Calculated properties

Task: estimate the r2SCAN+rVV10 with HSE06 band edges result for monoclinic strontium dialuminate (110) with a hexagonal molybdenum disulfide (0001) overlayer.
Answer: valence offset (film less substrate) 0.993 eV and conduction offset (film less substrate) -3.15 eV

Task: estimate the r2SCAN+rVV10 with HSE06 band edges result for cubic zinc sulfide (110) with a tetragonal zinc fluoride (110) overlayer.
Answer: valence offset (film less substrate) -3.17 eV and conduction offset (film less substrate) -0.418 eV

Task: estimate the r2SCAN+rVV10 with HSE06 band edges result for cubic germanium(110) with a tetragonal manganese(II) fluoride (100) overlayer.
Answer: valence offset (film less substrate) -3.05 eV and conduction offset (film less substrate) 1.10 eV

Q: What does r2SCAN+rVV10 with HSE06 band edges give for cubic gallium arsenide (100) with a tetragonal strontium tungstate (001) overlayer?
A: The valence offset (film less substrate) is -4.41 eV and the conduction offset (film less substrate) is 0.231 eV.

Q: What does r2SCAN+rVV10 with HSE06 band edges give for tetragonal lead titanate (100) with an orthorhombic antimony selenide (100) overlayer?
A: The valence offset (film less substrate) is 0.195 eV and the conduction offset (film less substrate) is -1.32 eV.

Q: What does r2SCAN+rVV10 with HSE06 band edges give for I4/mcm TlInTe2(100) on Cmce P(010)?
A: The valence offset (film less substrate) is -0.775 eV and the conduction offset (film less substrate) is -0.255 eV.

Q: What does r2SCAN+rVV10 with HSE06 band edges give for columbite-type magnesium niobate (100) with an orthorhombic ruthenium diantimonide (010) overlayer?
A: The valence offset (film less substrate) is 2.80 eV and the conduction offset (film less substrate) is -1.86 eV.

Task: estimate the r2SCAN+rVV10 with HSE06 band edges result for tetragonal copper indium diselenide (101) with a cubic magnesium silicide (110) overlayer.
Answer: valence offset (film less substrate) 0.601 eV and conduction offset (film less substrate) 0.397 eV